SrCaIr2O6 in Amm2 by SevenNet-l3i5 (machine-learned potential) => volume 12.2 Å³/atom
K2MnS2 in Ibam, Ba_K, 25% Ba by HSE06 hybrid DFT => calculated widest gap near the Fermi level 1.700 eV, calculated gap between filled and empty levels 0.764 eV, net spin moment of the cell 9 μB, largest spin moment on one atom 4.059 μB
ZnGaPS in R3m, neutral Ga vacancy, 28-atom cell by r2SCAN meta-GGA => calculated widest gap near the Fermi level 1.260 eV, calculated gap between filled and empty levels 0.141 eV
ScAlCO in R-3m, P_C, 1 in 8 by r2SCAN meta-GGA => lattice constant a 3.325 Å, lattice constant c 30.07 Å, mean distance from the doped site to its 3 nearest neighbours 2.256 Å, change in volume per atom 3.004 %
tetragonal LiBO2, neutral V_O, 32-atom cell by DFT (PBEsol) => mean outward shift of the defect site's first shell of neighbours -0.142 Å, largest shift of a host atom 0.167 Å
Sn3Ge2SiN8 in C2/m by DFT (PBEsol) => lattice constant a 10.46 Å, lattice constant b 6.046 Å, lattice constant c 6.102 Å
Mg4SiGe in R-3m, neutral Ge-on-Si antisite, under +1.6% of biaxial strain in the (0001) plane ({111} on the underlying cubic axes), 24-atom cell by r2SCAN meta-GGA => calculated widest gap near the Fermi level 0.288 eV, calculated gap between filled and empty levels 0.288 eV
romarchite (SnO), 2D sheet, 2 layers by DFT-LDA => electron affinity 3.95 eV [experiment: SnO (P4/nmm): electron affinity 3.8 eV (printed film about 4 nm thick, UPS)]
tetragonal rutile SnO2, neutral V_O, 24-atom cell by HSE06 hybrid DFT => calculated widest gap near the Fermi level 1.943 eV, calculated gap between filled and empty levels 1.943 eV [experiment: undoped SnO2 (tetragonal, P42/mnm): band gap 3.6 eV]
Bi2Sb2S3Te3 in Cm by MACE-MPA-0+D3(BJ) (machine-learned potential) => volume 28.6 Å³/atom
HfSn2S5Se in Cm by PET-OMAD-S+D3(BJ) (machine-learned potential) => formation energy -0.88 eV/atom
TaRe in Cmmm by DFT-LDA => density of states within about 0.4 eV of the Fermi level 0.534 states/eV per atom
HfZrS4 in C2/m, 2D sheet, 2 layers by HSE06@PBE => electron affinity 4.79 eV
TaMoGeSi3 in P4mm, Zn_Si (next to 1 Ge, 4 Mo, 4 Si and 1 Ta), 8.33% Zn by DFT-LDA => density of states within about 0.4 eV of the Fermi level 0.304 states/eV per atom
SiP, C_P (site 2 of 3) in a sheet, 1 in 18 by DFT (PBE) => substitution energy 1.68 eV
Ta in Im-3m, (110) face, 9.3 Å film by RPBE => work function 4.86 eV [experiment: work function 4.8 eV (bcc, single crystal, (110) face, thermionic emission)]